First-principles data

CH₃CH₂OH(ads) → CH₃CH₂O(ads) + H(ads) on MeCp-covered Ru(0001) (1.9 MeCp/nm²) (periodic surface cell of 1.59 square nanometres) was studied in harmonic transition-state theory on rev-vdW-DF2 (remark: this method missed its lab check on clean surfaces' barriers; any barrier to entering the layer is left out), where its log₁₀ of the reaction probability per gas-surface collision at 300 °C, without blocking by the layer equals -0.6.